First-principles data

hexagonal close-packed Re, at a pressure of 10 GPa / optB88-vdW (remark: doubtful) / mean Fermi velocity: 5.232 10⁵ m/s